Q: What does r2SCAN meta-GGA give for Na2Sb(SO4)F3 in Cmce?
A: The electrons per atom (filled shells, O 2p) is 4.9, the band centre from the valence band top (filled shells, O 2p) is -2.86 eV, the electrons per atom (filled shells, F 2p) is 5.6 and the band centre from the valence band top (filled shells, F 2p) is -3.65 eV.

Q: What does r2SCAN meta-GGA give for monoclinic Ga2RhCoLa in P21/m, monoclinic?
A: The electrons per atom (filled shells, Rh 4d) is 8.4, the band centre from the Fermi level (filled shells, Rh 4d) is -2.53 eV, the electrons per atom (filled shells, Ga 4s) is 1.2, the band centre from the Fermi level (filled shells, Ga 4s) is -6.70 eV, the electrons per atom (filled shells, Ga 4p) is 2.2 and the band centre from the Fermi level (filled shells, Ga 4p) is -2.84 eV.

Q: What does r2SCAN meta-GGA give for tetragonal SnZnNi14 in P4/mmm, tetragonal?
A: The electrons per atom (filled shells, Ni 3d) is 8.8, the band centre from the Fermi level (filled shells, Ni 3d) is -2.20 eV, the electrons per atom (filled shells, Zn 3d) is 10, the band centre from the Fermi level (filled shells, Zn 3d) is -7.33 eV, the electrons per atom (filled shells, Sn 5s) is 1.4 and the band centre from the Fermi level (filled shells, Sn 5s) is -9.08 eV.

Task: estimate the r2SCAN meta-GGA result for Ca2Pd5Sn in I4mm.
Answer: electrons per atom (filled shells, Pd 4d) 9.5, band centre from the Fermi level (filled shells, Pd 4d) -2.76 eV, electrons per atom (filled shells, Sn 5s) 1.4, band centre from the Fermi level (filled shells, Sn 5s) -7.99 eV, electrons per atom (filled shells, Sn 5p) 3.1 and band centre from the Fermi level (filled shells, Sn 5p) -3.13 eV

Task: estimate the r2SCAN meta-GGA result for Nd2Fe15Al2 in R-3m.
Answer: electrons per atom (filled shells, Nd 5d) 2.6, band centre from the Fermi level (filled shells, Nd 5d) -2.17 eV, electrons per atom (filled shells, Fe 3d) 6.7, band centre from the Fermi level (filled shells, Fe 3d) -2.46 eV, electrons per atom (filled shells, Al 3p) 2.6 and band centre from the Fermi level (filled shells, Al 3p) -3.76 eV

Task: estimate the r2SCAN meta-GGA result for tetragonal Pt2Y5As in I4/mcm, tetragonal.
Answer: electrons per atom (filled shells, As 4p) 4.0 and band centre from the Fermi level (filled shells, As 4p) -3.17 eV

Task: estimate the r2SCAN meta-GGA result for orthorhombic HfMnCuS4 in Imma, orthorhombic.
Answer: electrons per atom (filled shells, Cu 3d) 9.7, band centre from the Fermi level (filled shells, Cu 3d) -2.00 eV, electrons per atom (filled shells, Mn 3d) 5.3, band centre from the Fermi level (filled shells, Mn 3d) -3.45 eV, electrons per atom (filled shells, Hf 5d) 2.6 and electrons per atom (filled shells, S 3p) 4.8

Task: estimate the r²SCAN+rVV10 result for rhombohedral Cd4KAsP2 in R-3m, rhombohedral.
Answer: electrons per atom (filled shells, As 4p) 4.7, band centre from the valence band top (filled shells, As 4p) -2.65 eV, electrons per atom (filled shells, P 3p) 4.6 and band centre from the valence band top (filled shells, P 3p) -2.34 eV